At the RPBE level, S substituting for Cu at the coincidence interface of Al-terminated θ-CuAl2(001) with O-terminated α-quartz SiO2(0001) (one solute atom per 1.08 nm², matched at 3:5 surface cells, rotated by 15°, SiO2 strained by 3.5% and -0.4%) (remark: not checked against measurements; an idealized interface, with no sites tried inside the SiO2; the partner has distorted; the solute relaxes over 1 Å off that site) shows a segregation energy from its most stable form, off the lattice sites beside an empty Cu site, in bulk CuAl2 (negative if bound) (most stable site) of -2.11 eV.